DFT results

[r2SCAN] AlMn3Y2 (space group R-3m, No. 166): total magnetic moment per atom = 0.00 μB per atom